compound; symmetry; functional; remark; energy of mixing from Hf4Nb3C7 and Hf4Ta3C7 in the C2/m structure [meV/atom]
monoclinic Nb2TaHf4C7; Cm; SCAN; doubtful: it includes the strain energy of another functional's geometry; -0.948